DFT results

formula & symmetry & theory & remark & bulk elastic modulus [GPa] \\
\hline
MnFe3B4 & Pmm2 & PBEsol & - & 299 \\
C$_{2}$H$_{7}$ClN$_{4}$O$_{4}$Se & P$\bar{1}$ & rVV10 & - & 18 \\
Au$_{5}$Mn & Amm2 & PET-OMat-S (machine-learned potential) & not the ground state & 122 \\
Ba2MgSe2F2 & P-4m2 & SevenNet-0+D3(BJ) (machine-learned potential) & - & 49 \\